[r2SCAN+rVV10] perovskite BaTiO3 with 1 In for Ti and 1 Ta for Ti in 8 formula units, lowest arrangement found, stress-free, space group Cm (remark: not checked against measurements): average bond length dav of Ba = 2.857 Å, minimum Ba bond distance d_min = 2.773 Å, ECoN(Ba) = 11.9, largest deviation of Ba from its ideal lattice site = 0.14 Å, average bond length dav of Ti = 1.938 Å, minimum Ti bond distance d_min = 1.818 Å